Relaxed structures from a DFT study of an O vacancy holding one H in amorphous In-Y oxide (In:Y = 5:1)

They can include metastable forms and reference structures, such as a clean host or a free molecule. Learned potentials proposed many of the starting structures, and made any amorphous part.

A periodic cell (In50O90Y10), relaxed in r2SCAN:
150
Lattice="12.6738 0 0 0 12.6738 0 0 0 12.6738" pbc="T T T"
In 11.069 11.689 0.004
In 10.951 8.411 0.153
O 5.17 1.291 0.356
In 10.354 5.37 0.551
O 0.487 11.187 0.625
O 8.362 2.008 0.918
O 3.932 6.757 0.877
O 7.204 7.42 1.062
O 9.93 10.122 1.105
O 5.889 4.252 1.198
In 1.204 0.385 1.331
In 10.382 1.956 1.303
Y 7.678 9.713 1.348
O 0.662 2.472 1.354
In 1.819 7.41 1.411
O 5.433 9.536 1.434
O 12.54 8.375 1.555
O 2.549 9.442 1.623
O 10.24 7.127 1.742
O 7.787 11.939 1.808
O 10.86 0.027 1.88
In 3.936 4.765 1.919
O 9.059 4.731 2.121
O 3.111 12.481 2.114
O 1.788 5.418 2.203
In 7.399 3.359 2.254
In 5.326 7.58 2.279
In 4.306 1.417 2.486
In 8.419 6.741 2.704
Y 0.736 10.089 2.785
Y 4.083 10.618 2.822
O 3.167 3.103 2.966
In 9.799 11.025 3.03
O 6.179 1.871 3.08
In 0.832 3.657 3.12
O 10.871 2.585 3.215
O 0.518 12.305 3.201
O 4.309 6.118 3.495
O 8.261 9.599 3.48
In 7.373 0.294 3.593
Y 11.687 7.388 3.589
O 1.286 7.92 3.622
O 11.966 5.039 3.781
O 6.745 7.076 3.773
O 11.421 9.819 3.938
In 11.658 0.868 4.015
O 5.838 11.535 4.049
In 9.955 4.288 4.119
O 9.44 0.009 4.343
O 8.007 3.55 4.287
In 2.374 6.335 4.274
O 0.873 2.009 4.449
O 9.67 6.542 4.376
O 4.814 8.963 4.384
O 2.318 10.586 4.419
O 3.783 0.883 4.76
In 1.826 12.644 4.926
In 6.787 9.659 4.963
O 1.647 4.619 5.132
Y 2.939 2.882 5.506
Y 5.573 6.396 5.494
O 6.998 1.076 5.65
O 4.787 4.178 5.677
O 12.319 12.459 5.737
O 12.244 7.103 5.752
In 3.198 9.203 5.831
In 6.677 3.233 5.88
In 11.428 10.581 5.881
In 5.145 12.404 5.937
In 12.401 5.015 6.01
O 3.4 7.032 5.965
O 10.251 4.638 6.277
In 8.953 6.485 6.309
O 9.437 10.719 6.263
O 7.365 8.189 6.4
O 7.281 5.293 6.514
In 8.598 12.666 6.519
O 6.757 11.079 6.656
O 1.944 1.011 6.861
O 3.8 10.917 6.878
O 12.332 3.149 7.163
O 10.236 1.206 7.377
O 12.479 9.854 7.413
In 12.53 1.015 7.475
In 0.325 7.839 7.51
In 8.726 9.341 7.644
O 2.784 3.535 7.841
O 0.941 5.794 7.837
Y 3.207 5.786 7.841
O 9.826 7.546 7.843
O 2.301 8.668 7.754
O 5.035 0.543 7.91
O 6.498 3.163 8.006
In 10.297 3.361 8.019
O 5.264 6.51 8.012
In 3.221 1.545 8.529
O 7.901 0.147 8.588
In 6.838 5.094 8.683
In 6.146 11.367 8.721
In 0.86 3.893 8.776
In 2.834 10.476 8.755
O 8.869 4.496 9.117
In 5.958 8.122 9.096
O 9.883 10.543 9.057
O 12.004 12.277 9.081
O 7.375 9.682 9.226
In 6.347 1.576 9.28
In 9.9 0.1 9.396
O 0.702 1.894 9.443
In 11.933 10.028 9.447
O 11.532 4.586 9.498
O 12.119 7.83 9.457
O 4.735 9.878 9.51
O 7.625 6.858 9.579
O 2.797 12.476 9.61
Y 9.991 6.505 9.849
O 10.127 2.146 9.942
O 2.794 6.059 9.955
O 4.391 2.162 10.285
O 1.221 10.475 10.284
In 0.876 0.013 10.534
O 5.964 12.45 10.587
Y 0.667 6.444 10.655
In 8.859 10.088 10.848
In 11.892 2.733 10.922
In 8.849 3.431 11.024
O 5.888 5.085 10.951
O 7.186 2.267 11.117
O 0.854 4.127 11.102
O 5.466 7.83 11.219
In 4.064 0.301 11.428
O 11.217 9.998 11.429
O 9.304 12.204 11.429
In 4.081 6.169 11.522
O 9.127 8.119 11.513
In 7.301 6.736 11.725
O 8.863 5.351 11.758
In 5.228 9.819 11.796
O 12.068 0.787 11.903
O 11.488 6.511 11.883
In 5.44 3.236 11.987
O 1.717 7.815 12
O 2.149 0.985 12.121
O 7.16 10.533 12.06
O 3.617 10.995 12.071
In 1.828 9.908 12.269
Y 7.354 0.27 12.488
In 1.921 3.04 12.453
O 10.671 3.403 12.51
O 3.564 4.197 12.518

A periodic cell (HIn50O89Y10, charge +1), relaxed in r2SCAN:
150
Lattice="12.6738 0 0 0 12.6738 0 0 0 12.6738" pbc="T T T"
In 1.994 3.059 0.038
In 11.074 11.681 0.02
In 11.011 8.41 0.25
O 5.233 1.232 0.314
In 10.282 5.402 0.607
O 0.491 11.124 0.669
O 3.926 6.795 0.792
O 8.461 1.984 0.908
O 5.933 4.2 1.141
O 7.138 7.346 1.101
O 10.001 10.108 1.155
In 1.116 0.392 1.318
In 10.515 1.996 1.321
In 1.844 7.403 1.282
O 5.498 9.526 1.322
Y 7.738 9.628 1.3
O 0.369 2.454 1.356
O 2.528 9.396 1.666
In 3.998 4.808 1.774
O 10.148 7.184 1.806
O 12.59 8.246 1.81
O 7.839 11.893 1.81
O 10.875 0.034 1.888
O 3.04 12.496 2.098
O 2.954 3.014 2.16
In 7.429 3.295 2.219
O 9.018 4.753 2.169
O 1.749 5.553 2.268
In 5.261 7.644 2.293
In 4.296 1.411 2.396
Y 4.179 10.669 2.576
In 8.318 6.732 2.768
Y 0.726 10.084 2.821
O 6.161 1.841 3.032
In 0.727 3.669 3.103
In 9.768 11.03 3.052
O 0.485 12.295 3.219
O 10.871 2.596 3.29
O 4.33 6.05 3.418
O 8.218 9.6 3.485
In 7.341 0.247 3.57
Y 11.537 7.414 3.694
O 11.907 5.075 3.78
O 6.672 7.256 3.88
In 11.632 0.851 4.038
O 11.41 9.841 3.993
O 5.754 11.56 3.962
In 9.91 4.277 4.163
In 2.377 6.394 4.21
O 1.562 8.346 4.214
O 4.642 9.075 4.194
O 7.977 3.514 4.275
H 2.355 10.928 4.327
O 9.463 0.024 4.355
O 0.92 2.034 4.432
O 9.568 6.536 4.434
O 3.764 1.01 4.718
In 1.848 0.046 4.892
In 6.685 9.507 4.928
O 1.646 4.629 5.014
O 4.826 4.012 5.522
Y 5.566 6.161 5.486
O 7.001 0.985 5.62
Y 2.871 2.921 5.676
In 3.033 9.061 5.678
O 12.152 7.07 5.766
O 12.363 12.479 5.763
In 6.694 3.112 5.877
O 3.519 6.942 5.895
In 11.447 10.612 5.938
In 5.062 12.356 5.858
In 12.408 4.988 6
O 10.26 4.614 6.306
O 9.439 10.744 6.285
In 8.936 6.436 6.405
In 8.665 0.037 6.484
O 7.299 5.2 6.538
O 7.308 8.169 6.549
O 3.409 10.91 6.626
O 6.555 10.95 6.575
O 1.972 1.079 6.877
O 12.374 3.155 7.195
O 10.27 1.212 7.394
O 12.543 9.852 7.436
In 12.566 1.026 7.509
In 0.222 7.799 7.526
In 8.773 9.341 7.65
O 2.307 8.473 7.729
O 0.896 5.764 7.765
O 9.885 7.553 7.844
O 5.013 0.471 7.85
O 2.829 3.619 7.883
Y 3.118 6.064 7.907
O 6.55 3.078 7.995
O 5.274 6.393 8.019
In 10.356 3.362 8.069
O 7.932 0.086 8.534
In 3.247 1.554 8.556
In 2.794 10.418 8.631
In 6.17 11.336 8.643
In 6.852 5.01 8.725
In 0.915 3.912 8.817
In 6.074 8.085 8.908
O 8.921 4.47 9.149
O 9.945 10.524 9.063
O 12.045 12.275 9.09
O 7.414 9.689 9.234
In 6.374 1.494 9.261
O 4.734 9.835 9.332
In 9.941 0.101 9.393
O 0.759 1.909 9.455
O 7.688 6.829 9.533
O 12.092 7.802 9.493
In 11.976 10.01 9.489
O 11.627 4.636 9.577
O 2.832 12.447 9.601
Y 9.99 6.503 9.883
O 10.232 2.144 9.971
O 2.71 6.167 10.014
O 1.272 10.465 10.246
O 4.463 2.111 10.255
In 0.925 0.031 10.526
O 5.963 12.352 10.555
Y 0.596 6.385 10.722
In 8.909 10.075 10.843
O 5.953 5.056 10.879
In 11.98 2.737 11.012
O 7.234 2.218 11.087
In 8.902 3.396 11.066
O 5.519 7.838 11.095
O 0.913 4.09 11.264
In 4.074 0.28 11.424
In 4.163 6.161 11.424
O 9.349 12.194 11.411
O 11.249 9.959 11.473
O 9.102 8.129 11.593
In 5.323 9.866 11.578
In 7.311 6.755 11.704
O 8.85 5.348 11.763
O 12.129 0.74 11.933
In 5.474 3.206 11.932
O 11.469 6.535 11.993
O 1.528 7.918 11.989
O 7.227 10.535 12.057
O 3.704 10.964 12.131
O 2.174 1.012 12.166
In 1.871 9.96 12.245
O 3.629 4.256 12.362
Y 7.407 0.249 12.493
O 10.663 3.449 12.512

A periodic cell (HIn50O89Y10, charge +1), relaxed in HSE06:
150
Lattice="12.6738 0 0 0 12.6738 0 0 0 12.6738" pbc="T T T"
In 1.995 3.049 0.019
In 11.084 11.674 0.017
O 5.226 1.237 0.288
In 10.995 8.399 0.255
In 10.284 5.375 0.585
O 0.502 11.136 0.682
O 3.932 6.789 0.787
O 8.415 1.97 0.932
O 7.167 7.377 1.078
O 5.915 4.182 1.152
O 9.97 10.097 1.158
In 1.154 0.386 1.322
In 10.445 1.979 1.332
In 1.85 7.423 1.291
Y 7.693 9.686 1.341
O 0.419 2.444 1.364
O 5.468 9.523 1.37
O 2.518 9.411 1.673
In 3.989 4.814 1.771
O 10.166 7.145 1.793
O 12.587 8.252 1.833
O 7.785 11.908 1.792
O 10.86 0.027 1.866
O 3.077 12.493 2.111
O 2.98 3.021 2.164
In 7.408 3.294 2.233
O 9.017 4.734 2.151
O 1.748 5.585 2.278
In 5.289 7.617 2.272
In 4.313 1.418 2.36
In 8.331 6.705 2.734
Y 4.167 10.649 2.651
Y 0.725 10.078 2.834
O 6.162 1.82 3.028
In 0.765 3.673 3.091
In 9.785 11.013 3.055
O 0.493 12.299 3.211
O 10.818 2.56 3.287
O 4.312 6.064 3.405
O 8.195 9.649 3.502
In 7.335 0.231 3.575
Y 11.535 7.38 3.682
O 11.907 5.036 3.771
O 6.681 7.185 3.831
In 11.645 0.851 4.013
O 11.412 9.846 4.008
O 5.743 11.573 3.987
In 9.907 4.265 4.155
In 2.378 6.404 4.223
O 1.622 8.371 4.227
O 7.958 3.548 4.274
O 4.682 9.073 4.259
O 9.448 12.668 4.337
O 0.914 2.041 4.418
O 9.577 6.528 4.409
H 2.357 10.961 4.358
O 3.757 1.017 4.757
In 1.842 0.08 4.888
O 1.655 4.625 4.993
In 6.694 9.542 4.959
O 4.835 4.009 5.523
Y 5.557 6.151 5.455
O 7.024 1 5.621
Y 2.879 2.933 5.686
O 12.2 7.051 5.737
In 3.058 9.048 5.712
O 12.348 12.496 5.751
In 6.697 3.121 5.88
O 3.526 6.925 5.907
In 11.446 10.633 5.942
In 5.054 12.366 5.876
In 12.414 4.975 5.979
O 10.262 4.616 6.286
O 9.457 10.781 6.343
In 8.927 6.451 6.369
In 8.677 0.062 6.489
O 7.287 5.229 6.534
O 7.391 8.196 6.488
O 6.528 10.966 6.593
O 3.416 10.886 6.662
O 1.954 1.092 6.88
O 12.368 3.163 7.184
O 10.265 1.234 7.395
O 12.485 9.812 7.438
In 12.552 1.037 7.502
In 0.218 7.781 7.519
O 2.298 8.466 7.742
In 8.801 9.334 7.66
O 0.913 5.755 7.751
O 9.876 7.53 7.834
O 5.016 0.488 7.855
O 2.823 3.612 7.89
Y 3.117 6.099 7.932
O 6.57 3.093 7.996
O 5.274 6.429 8.038
In 10.363 3.375 8.057
O 7.942 0.097 8.538
In 3.251 1.555 8.547
In 6.856 5.029 8.704
In 2.808 10.411 8.651
In 6.187 11.34 8.653
In 0.902 3.911 8.802
In 6.067 8.089 8.964
O 8.926 4.479 9.127
O 9.948 10.505 9.103
O 12.034 12.276 9.064
O 7.418 9.681 9.215
In 6.375 1.506 9.255
In 9.944 0.098 9.402
O 0.727 1.919 9.45
O 4.745 9.841 9.351
O 7.681 6.825 9.539
O 12.103 7.783 9.488
In 11.974 9.991 9.5
O 11.631 4.629 9.569
O 2.817 12.462 9.594
Y 9.992 6.506 9.866
O 10.227 2.146 9.963
O 2.709 6.182 10.037
O 4.468 2.107 10.245
O 1.268 10.472 10.234
In 0.914 0.037 10.498
O 5.969 12.37 10.545
Y 0.595 6.385 10.744
O 5.952 5.061 10.891
In 8.895 10.067 10.856
In 11.97 2.727 11.011
In 8.901 3.408 11.021
O 7.237 2.236 11.08
O 5.524 7.837 11.119
O 0.896 4.08 11.272
In 4.072 0.279 11.404
In 4.172 6.146 11.429
O 9.345 12.175 11.415
O 9.134 8.115 11.541
O 11.283 9.949 11.5
In 5.304 9.853 11.599
O 8.857 5.339 11.749
In 7.335 6.762 11.7
O 12.13 0.719 11.893
In 5.474 3.208 11.927
O 11.475 6.526 12.004
O 1.511 7.93 12.009
O 7.204 10.512 12.053
O 3.682 10.953 12.075
O 2.181 1.008 12.165
In 1.85 9.969 12.245
O 3.627 4.246 12.364
Y 7.397 0.259 12.483
O 10.645 3.412 12.518

A periodic cell (In50O90Y10), relaxed in HSE06:
150
Lattice="12.6738 0 0 0 12.6738 0 0 0 12.6738" pbc="T T T"
In 11.08 11.688 0.006
In 10.946 8.402 0.168
O 5.16 1.293 0.336
In 10.348 5.35 0.535
O 0.498 11.197 0.644
O 8.322 2.002 0.931
O 3.928 6.748 0.858
O 7.229 7.428 1.045
O 9.909 10.119 1.115
O 5.864 4.229 1.224
In 1.257 0.373 1.335
In 10.319 1.947 1.322
O 0.738 2.456 1.36
In 1.812 7.423 1.421
Y 7.651 9.75 1.374
O 5.419 9.511 1.46
O 12.522 8.381 1.581
O 2.538 9.451 1.634
O 10.25 7.094 1.736
O 7.725 11.948 1.78
O 10.853 0.03 1.868
In 3.917 4.769 1.917
O 9.053 4.716 2.112
O 3.156 12.474 2.122
O 1.792 5.429 2.201
In 5.352 7.541 2.231
In 7.381 3.355 2.27
In 4.32 1.423 2.482
In 8.428 6.719 2.687
Y 0.736 10.083 2.799
Y 4.081 10.595 2.857
O 3.199 3.107 2.981
In 9.815 11.009 3.036
O 6.188 1.844 3.077
In 0.867 3.665 3.106
O 10.823 2.553 3.226
O 0.546 12.307 3.2
O 4.291 6.144 3.478
O 8.236 9.647 3.493
In 7.362 0.262 3.592
Y 11.695 7.363 3.588
O 1.282 7.906 3.615
O 6.739 7.032 3.732
O 11.964 5.009 3.77
In 11.697 0.877 3.985
O 11.424 9.836 3.96
In 9.95 4.279 4.114
O 5.819 11.539 4.067
O 7.99 3.581 4.286
In 2.38 6.35 4.292
O 9.405 12.649 4.326
O 0.88 2.018 4.427
O 9.674 6.538 4.362
O 2.319 10.585 4.433
O 4.834 8.97 4.456
O 3.775 0.891 4.786
In 1.835 12.65 4.935
In 6.789 9.688 4.994
O 1.653 4.622 5.11
Y 2.946 2.895 5.494
Y 5.562 6.403 5.467
O 7.004 1.089 5.651
O 4.795 4.179 5.671
O 12.267 7.076 5.746
O 12.309 12.48 5.723
In 6.677 3.243 5.878
In 3.214 9.222 5.86
In 11.417 10.614 5.89
In 12.406 5 5.989
O 3.402 7.03 5.985
In 5.143 12.418 5.951
O 10.254 4.635 6.261
In 8.958 6.493 6.289
O 9.444 10.757 6.325
O 7.424 8.214 6.377
In 8.592 0.017 6.525
O 7.276 5.322 6.498
O 6.74 11.103 6.665
O 1.926 1.022 6.86
O 3.787 10.944 6.89
O 12.331 3.159 7.153
O 10.229 1.226 7.38
O 12.392 9.808 7.419
In 12.518 1.028 7.468
In 0.321 7.827 7.508
O 2.267 8.72 7.736
In 8.76 9.333 7.662
O 2.782 3.538 7.849
O 0.961 5.79 7.837
O 9.816 7.522 7.846
O 5.039 0.564 7.911
Y 3.213 5.784 7.862
O 6.522 3.177 8.004
In 10.304 3.368 8.009
O 5.267 6.522 8.026
In 3.225 1.548 8.515
O 7.908 0.157 8.594
In 6.859 5.114 8.644
In 6.171 11.37 8.728
In 0.846 3.895 8.77
In 2.85 10.49 8.766
O 8.877 4.503 9.096
In 5.965 8.123 9.114
O 9.889 10.528 9.1
O 11.996 12.276 9.053
O 7.384 9.675 9.213
In 6.342 1.589 9.276
In 9.903 0.095 9.405
O 0.673 1.903 9.433
O 11.527 4.567 9.493
O 12.137 7.814 9.46
O 4.75 9.881 9.497
In 11.935 10.015 9.464
O 7.619 6.848 9.586
O 2.788 12.49 9.597
Y 9.999 6.501 9.848
O 10.117 2.145 9.942
O 2.798 6.086 9.975
O 4.394 2.157 10.276
O 1.222 10.491 10.279
In 0.867 0.02 10.504
O 5.965 12.456 10.578
Y 0.671 6.452 10.682
In 11.877 2.725 10.922
In 8.855 10.079 10.866
In 8.84 3.439 10.984
O 5.895 5.086 10.99
O 7.184 2.281 11.107
O 0.845 4.115 11.098
O 5.474 7.831 11.223
In 4.064 0.298 11.41
O 9.303 12.188 11.435
In 4.104 6.148 11.52
O 9.148 8.112 11.491
O 11.245 9.989 11.457
O 8.87 5.339 11.742
In 7.318 6.737 11.718
In 5.225 9.808 11.799
O 12.068 0.765 11.858
O 11.486 6.502 11.889
In 5.44 3.231 11.998
O 1.673 7.842 12.027
O 3.617 10.979 12.034
O 2.153 0.971 12.107
O 7.148 10.513 12.059
In 1.818 9.924 12.274
In 1.927 3.019 12.418
Y 7.345 0.275 12.477
O 10.666 3.375 12.526
O 3.56 4.178 12.52

A periodic cell (In50O90Y10), relaxed in r2SCAN:
150
Lattice="12.6738 0 0 0 12.6738 0 0 0 12.6738" pbc="T T T"
In 11.06 11.693 0.027
In 1.95 3.096 0.071
In 10.931 8.426 0.176
O 5.233 1.26 0.322
In 10.315 5.389 0.565
O 0.486 11.184 0.637
O 3.92 6.782 0.849
O 8.456 1.973 0.961
O 7.187 7.41 1.063
O 9.913 10.133 1.121
O 5.921 4.229 1.15
In 1.176 0.392 1.349
In 10.518 1.995 1.329
O 0.338 2.423 1.37
In 1.786 7.402 1.415
O 5.427 9.532 1.425
Y 7.664 9.711 1.36
O 12.51 8.38 1.582
O 2.533 9.427 1.63
In 3.959 4.781 1.796
O 10.203 7.147 1.762
O 7.762 11.933 1.826
O 10.855 0.023 1.91
O 9.051 4.736 2.141
O 3.082 12.443 2.136
O 2.969 2.936 2.154
In 7.423 3.325 2.225
O 1.764 5.378 2.162
In 5.31 7.577 2.266
In 4.325 1.368 2.368
In 8.39 6.736 2.721
Y 0.725 10.092 2.787
Y 4.073 10.597 2.816
O 6.145 1.88 3.067
In 0.719 3.639 3.11
In 9.783 11.03 3.051
O 0.505 12.306 3.22
O 10.868 2.589 3.305
O 4.314 6.033 3.446
O 8.241 9.608 3.499
In 7.35 0.299 3.597
Y 11.657 7.405 3.606
O 1.283 7.886 3.615
O 11.928 5.062 3.787
O 6.714 7.1 3.783
In 11.641 0.846 4.045
O 11.418 9.831 3.961
O 5.799 11.547 4.053
In 9.918 4.294 4.154
In 2.382 6.295 4.23
O 7.971 3.551 4.279
O 9.425 0.014 4.362
O 0.932 2.011 4.44
O 9.636 6.543 4.399
O 4.793 8.954 4.378
O 2.302 10.578 4.419
O 3.763 0.967 4.748
In 1.845 12.649 4.908
In 6.76 9.652 4.977
O 1.635 4.576 5.058
Y 5.554 6.342 5.477
O 6.99 1.072 5.645
O 4.751 4.126 5.633
Y 2.851 2.86 5.674
O 12.221 7.126 5.757
In 3.179 9.191 5.822
O 12.345 12.468 5.761
In 6.651 3.215 5.875
O 3.396 7.011 5.918
In 11.454 10.584 5.908
In 5.117 12.429 5.929
In 12.399 5.032 6.005
O 10.256 4.645 6.3
In 8.937 6.491 6.34
O 9.459 10.734 6.278
O 7.358 8.204 6.437
In 8.605 0.003 6.518
O 7.267 5.285 6.512
O 6.737 11.091 6.647
O 1.959 1.024 6.894
O 3.748 10.931 6.861
O 12.364 3.157 7.177
O 10.254 1.212 7.385
O 12.519 9.861 7.438
In 12.544 1.019 7.507
In 0.308 7.829 7.529
In 8.748 9.356 7.652
O 0.93 5.775 7.764
O 9.849 7.562 7.844
O 2.324 8.613 7.754
O 5.026 0.555 7.904
O 2.796 3.57 7.886
Y 3.181 5.874 7.853
O 6.524 3.156 8.005
In 10.336 3.367 8.039
O 5.263 6.51 7.998
O 7.922 0.152 8.584
In 3.22 1.554 8.587
In 6.847 5.087 8.697
In 6.148 11.376 8.71
In 0.876 3.916 8.812
In 2.828 10.462 8.75
In 5.989 8.131 9.049
O 8.909 4.507 9.121
O 9.908 10.551 9.064
O 12.033 12.286 9.101
O 7.388 9.703 9.226
In 6.369 1.567 9.28
In 9.927 0.117 9.404
O 0.75 1.91 9.46
O 11.609 4.627 9.545
O 12.125 7.818 9.48
O 4.741 9.877 9.479
In 11.949 10.028 9.472
O 7.645 6.87 9.551
O 2.807 12.472 9.645
O 10.209 2.166 9.948
O 2.736 6.111 9.944
Y 9.995 6.527 9.861
O 4.436 2.149 10.279
O 1.236 10.471 10.289
In 0.896 0.029 10.569
O 5.97 12.439 10.579
Y 0.629 6.406 10.721
In 8.865 10.104 10.849
O 5.908 5.104 10.882
In 11.962 2.74 10.995
In 8.895 3.431 11.026
O 7.222 2.276 11.116
O 5.473 7.843 11.186
O 0.881 4.105 11.271
In 4.065 0.307 11.445
O 11.216 10.002 11.447
O 9.316 12.212 11.423
In 4.082 6.192 11.468
O 9.114 8.133 11.513
In 7.298 6.753 11.709
O 8.846 5.362 11.754
In 5.245 9.839 11.76
O 12.069 0.764 11.909
In 5.45 3.253 11.932
O 11.451 6.534 11.913
O 1.671 7.822 12.02
O 7.173 10.54 12.07
O 3.625 10.994 12.078
O 2.158 1.044 12.19
In 1.833 9.908 12.28
O 3.599 4.266 12.372
Y 7.389 0.282 12.501
O 10.645 3.434 12.498

A periodic cell (HIn50O89Y10, charge -1), relaxed in r2SCAN:
150
Lattice="12.6738 0 0 0 12.6738 0 0 0 12.6738" pbc="T T T"
In 11.091 11.753 0.135
O 5.142 1.251 0.276
In 11.05 8.515 0.386
O 8.333 2.238 0.613
In 10.383 5.465 0.76
O 0.489 11.177 0.785
O 3.98 6.834 0.91
O 0.976 2.569 1.095
O 5.803 4.166 1.182
Y 7.846 9.772 1.197
In 10.276 2.104 1.317
O 7.112 7.351 1.264
In 1.937 7.5 1.31
O 5.553 9.515 1.29
In 1.142 0.466 1.398
O 10.152 10.293 1.499
O 7.603 11.961 1.587
O 11.46 0.504 1.715
O 2.591 9.495 1.651
In 3.906 4.798 1.909
O 10.225 7.267 1.921
O 0.001 8.283 1.852
O 3.142 12.547 1.985
O 8.91 4.887 2.148
In 7.351 3.412 2.254
O 1.778 5.661 2.314
In 4.333 1.453 2.485
In 5.305 7.67 2.456
Y 4.295 10.745 2.545
In 0.92 3.726 2.837
In 8.361 6.96 2.91
Y 0.807 10.13 2.876
O 6.279 1.785 3.004
O 3.144 3.111 2.97
O 10.081 2.388 3.336
O 11.781 4.947 3.351
O 8.131 9.314 3.411
In 7.463 0.172 3.473
O 4.313 6.062 3.524
O 0.665 12.398 3.467
Y 11.737 7.298 3.703
In 9.825 10.468 3.759
In 11.525 0.875 3.925
H 2.653 10.751 4.005
O 5.932 11.505 4.001
O 9.46 12.499 4.047
In 9.751 4.313 4.062
O 6.682 7.185 4.126
O 1.598 8.323 4.194
O 4.72 9.087 4.151
O 11.63 9.587 4.222
O 7.677 3.947 4.284
O 0.162 2.488 4.399
In 2.344 6.383 4.352
O 9.688 6.602 4.498
O 3.808 0.848 4.711
O 1.696 4.545 4.937
In 6.756 9.398 5.07
In 2.075 12.293 5.174
Y 2.992 2.88 5.484
O 4.901 3.856 5.52
In 12.327 4.375 5.53
O 7.283 0.956 5.639
Y 5.495 5.972 5.557
In 3.077 9.139 5.584
O 12.452 6.513 5.673
O 11.485 12.583 5.835
In 6.783 3.05 5.937
O 9.153 10.604 5.941
In 5.251 12.366 5.854
O 3.545 7.013 5.963
In 12.497 10.636 5.994
O 10.156 4.447 6.188
In 9.126 0.018 6.333
In 8.854 6.343 6.372
O 3.408 11.075 6.471
O 1.838 1.1 6.714
O 7.248 5.167 6.716
O 7.581 8.151 6.702
O 6.221 10.691 6.676
O 12.316 3.222 7.268
In 12.463 1.083 7.367
O 11.657 9.369 7.388
In 12.159 7.318 7.54
O 10.207 1.382 7.591
In 9.252 9.323 7.573
O 2.8 3.53 7.745
O 2.354 8.796 7.679
O 5.037 0.606 7.776
O 10.009 7.21 7.851
O 6.405 3.116 8.028
In 10.267 3.45 8.141
O 5.272 6.468 8.12
Y 3.051 6.748 8.12
O 0.983 6.023 8.34
In 3.254 1.616 8.464
O 8.05 12.651 8.462
In 2.983 10.547 8.595
In 0.977 3.964 8.729
In 6.363 11.24 8.684
O 12.101 12.198 8.836
In 6.78 5.013 8.869
In 6.324 8.097 8.853
In 6.588 1.424 9.071
O 7.674 9.636 9.14
O 10.024 10.605 9.138
O 8.789 4.415 9.283
O 0.702 1.937 9.407
O 4.868 9.806 9.353
O 2.849 12.473 9.446
In 10.05 0.148 9.503
In 12.006 9.929 9.503
O 11.469 4.65 9.572
O 11.932 7.784 9.635
O 7.79 6.833 9.715
Y 10.014 6.333 10.024
O 10.087 2.188 10.126
O 2.833 6.39 10.228
O 1.263 10.483 10.207
In 0.87 -0.001 10.35
O 5.919 12.512 10.399
O 3.885 2.26 10.519
Y 0.651 6.449 10.734
In 8.922 10.121 10.853
O 7.07 2.256 10.955
In 11.926 2.766 10.969
O 0.936 4.132 10.994
O 5.966 5.013 10.971
O 5.619 7.782 11.144
In 8.778 3.386 11.275
In 4.027 0.231 11.358
O 9.313 12.202 11.486
O 11.957 0.657 11.586
In 4.264 6.16 11.59
O 11.245 10.009 11.559
In 5.274 9.713 11.71
O 8.896 5.379 11.902
In 7.381 6.816 11.879
O 7.121 10.617 11.915
O 2.049 0.719 12.049
In 2.207 2.831 11.964
In 5.397 3.186 11.96
O 11.451 6.604 12.049
O 1.469 8.024 12.041
O 3.689 10.925 12
O 8.943 8.417 12.07
In 1.808 10.06 12.262
Y 7.278 0.273 12.354
O 3.545 4.275 12.534
O 10.824 3.54 12.623
